Computed values

At the DD-RSH-CAM level, an Ir atom occupying a Nb lattice site (IrNb) in B-diniobium pentoxide [C2/c, no. 15] shows a minimum Ir–O interatomic distance in charge state +3 of 1.76 Å, a displacement of Ir from the lattice site in charge state +3 of 0.21 Å, a minimum Ir–O interatomic distance in charge state +2 of 1.84 Å, a displacement of Ir from the lattice site in charge state +2 of 0.22 Å, a minimum Ir–O interatomic distance in charge state +1 of 1.76 Å and a displacement of Ir from the lattice site in charge state +1 of 0.18 Å.

According to PBEsol, the band of the Ta-O stretch of OH bonded to Ta (the lower in wavenumber of 2 such; one mode per cell) on amorphous Ta2O5 surface model (OH coverage = 4.7 nm⁻²) (1.3 nm² supercell) (remark: one small patch, and a learned potential made the glass) has an avg. bond length (stretching bonds) of 1.995 Å.

According to PW6B95-D3(BJ)//ωB97X-D3(BJ), the bimolecular gas-phase exchange Mo(CH2CHCH2)4 + Al(CH3)3 → Mo(CH2CHCH2)3(CH3) + Al(CH2CHCH2)(CH3)2 (remark: not checked against measurements) has a ΔrH(298 K) of 80.4 kJ mol⁻¹.

According to PBEsol ΔSCF on r2SCAN+rVV10 geometries, an N atom (in C9H17N2Zr; bonded to 2 C and Zr) of the adsorbed product of the step O-H* + ZrCp(NMe2)3 → O-Zr(C5H5)(NMe2)2* + HNMe2 on hydroxylated bixbyite In2O3(111), with 3.4 bridging OH per nm² (coverage 0.56 per nm²) (remark: not checked against measurements; the product may have lower forms) has a ΔEB(N 1s) referenced to the mean of 3 N atoms bonded to 2 C and Zr in gas-phase CpZr(NMe2)3 of -0.28 eV.

At the optB86b-vdW level, a bilayer of PtSSe (Se-Pt-S from the bottom) on H-MoTe2 sliding from AbA BaC to AbA CbA stacking (registry given bottom first, anions in caps, strained to a shared lattice constant a) (remark: not checked against measurements; sensitive to the choice of valence shells) shows an interlayer binding energy for AbA BaC stacking of 23.47 meV Å⁻², a sliding barrier Eb from the AbA BaC state of 29.35 meV per unit cell, an E_barrier/area for interlayer sliding from AbA BaC of 2.661 meV Å⁻², a sliding barrier (out of AbA CbA stacking) of 8.24 meV per unit cell and an ideal interlayer shear strength for sliding from AbA BaC stacking of 534 MPa.

According to r2SCAN, Ir migration by the vacancy mechanism in W [Im-3m] (on W's site, paired with a vacancy of W) has an iridium Bader net charge in the minimum-energy state of -1.27 e, an Ir magnetic moment in the lowest-energy configuration of 0 Bohr magnetons, a ground-state relaxation volume of -7.1 Å³ and a minimum Ir-W distance in the ground state of 2.74 Å.

According to RPBE//rev-vdW-DF2, the reaction MoHCp(CO)3* → MoH(CO)3* + (Cp)* on Mo(110) precovered with 9.1 NH per nm² (1.75 nm² surface supercell) (remark: the layer has a lower arrangement that the search missed; the barrier may be far too high, as the path may not begin at the reactant's lowest pose; only an estimate, as no saddle converged) has a transition-state energy referenced to the vapour-phase reactant of 1.82 eV.

According to DD-PBE0 on HSE06 geometries, a Bi atom occupying a Zn lattice site (BiZn) in wurtzite zinc monoxide [P6_3mc, no. 186] (charge +2, spin 1/2, about C3v symmetry, nucleus: O with 4 Zn at 1.98 to 2.07 Å, 3.16 Å from the atom with the most spin) has an isotropic ¹⁷O hyperfine constant A_iso of -2.92 MHz, an anisotropic part b of the ¹⁷O hyperfine interaction (A∥ = a_iso + 2b) of -2.27 MHz, a ¹⁷O quadrupolar coupling constant CQ of 0.21 MHz and a ∫(ρ↑ − ρ↓) dV over the atom's Voronoi cell of 0.011 electrons.